DFT results

## NbAuAl intermetallic in No. 107
LDA results
ΔHf: -0.34 eV atom⁻¹

## CrNi4 in I4/m
rVV10 results
remark: doubtful: it includes the strain energy of another functional's geometry
ΔHf: 0.01 eV atom⁻¹

## CrCo3 intermetallic in No. 221
PET-OMat-S (machine-learned potential) results
ΔHf: 0.04 eV atom⁻¹

## ZrTa2C (zirconium tantalum carbide) in No. 65
r²SCAN+SOC results
ΔHf: -0.51 eV atom⁻¹

## Cs2MgI3Br in No. 71
vdW-DF-C09 results
ΔHf: -1.91 eV atom⁻¹

## CsNa2P in R3m
MS-B86bl results
ΔHf: -0.27 eV atom⁻¹

## TiVC (titanium vanadium carbide) in No. 31
r2SCAN results
ΔHf: -0.68 eV atom⁻¹

## RbLi2CuS2 (rubidium lithium copper sulfide) in No. 139
HSE06 results
ΔHf: -1.11 eV atom⁻¹

## Sr2Cd2SiGe in No. 99
rSCAN results
remark: doubtful: it includes the strain energy of another functional's geometry
ΔHf: -0.44 eV atom⁻¹

## FrCsKLaI6 in No. 216
PET-MAD-S 1.6+D3(BJ) (machine-learned potential) results
ΔHf: -1.96 eV atom⁻¹

## Mg4SSeTe2 in No. 160
PET-OMat-S (machine-learned potential) results
ΔHf: -1.06 eV atom⁻¹

## Cu2ZnSnSe2Te2 in No. 42
PBEsol+D3(BJ) results
remark: doubtful: it includes the strain energy of another functional's geometry
ΔHf: -0.17 eV atom⁻¹

## AuSnBi in F-43m
PBEsol results
ΔHf: -0.09 eV atom⁻¹

## TaW2Mo2C5 (tantalum tungsten molybdenum carbide) in No. 156
r2SCAN results
ΔHf: -0.24 eV atom⁻¹

## ruthenium monoaluminide in No. 123
PBEsol results
ΔHf: -0.63 eV atom⁻¹
lab value: RuAl (Pm-3m): formation enthalpy = -120 kJ/mol

## Sr2BrCl3 in P-4m2
r2SCAN results
ΔHf: -2.75 eV atom⁻¹

## TiNi5 in Cmmm
MACE-MPA-0 (machine-learned potential) results
ΔHf: -0.31 eV atom⁻¹

## Mg3Zn3Se4Te2 in No. 156
r2SCAN results
ΔHf: -1.04 eV atom⁻¹

## PdCuGa2 intermetallic in No. 225
AM05 results
ΔHf: -0.33 eV atom⁻¹

## Ti3Co2Cu in P4/mmm
r2SCAN results
ΔHf: -0.30 eV atom⁻¹

## CaScLi2Ga2 intermetallic in No. 164
MACE-MPA-0 (machine-learned potential) results
ΔHf: -0.34 eV atom⁻¹

## Cu3ZnGa2 intermetallic in No. 123
N12 results
ΔHf: -0.12 eV atom⁻¹

## Cd2Mg3SSe4 in No. 160
MACE-MPA-0 (machine-learned potential) results
ΔHf: -1.02 eV atom⁻¹

## WZr2S3Se3 in No. 156
rVV10 results
ΔHf: -1.08 eV atom⁻¹